Calculated properties

compound; space group; case; method; result
Bi3NbO7; P-1; -; r2SCANh, of the electrons alone, at long wavelengths; "double refraction 0.061; RI 2.388"
MgGa2GeN4; Cmc21; (110) surface; r2SCAN; surface energy σ 1.57 J m-2